| compound | space group | functional | remark | result |
|---|---|---|---|---|
| Ag₂Au₃S₅ | C2/m, monoclinic | DFT-HSE06 | - | computed least direct gap 1.07 eV; computed band gap with spin-orbit coupling 1.05 eV |
| Cu₂Ge₃O₉Pb₂ | P3, trigonal | HSE06+D3 | - | computed least direct gap 2.69 eV; density 7.21 g/cm³; energy above competing phases 38 meV/atom |
| Nd4PO4I | Cmcm | DFT-HSE06 | 4f levels left out | computed least direct gap 0.77 eV |
| GaS₄TlZn | I-4, tetragonal | DFT-HSE06 | - | computed least direct gap 2.11 eV |